First-principles data

Within rev-vdW-DF2, tetragonal lithium iodide (No. 139) is found to have a D_calc of 3.503 g/cm^3, a nearest-neighbor distance averaged over all atoms of 2.826 Å, an a-axis lattice constant of 4.097 Å, a unit cell dimension c of 15.12 Å and an I-site bond length averaged over the 5 nearest neighbours of 2.915 Å. As measured, LiI (Fm-3m) has a density of 4.06 g/cm³ (activated scintillator).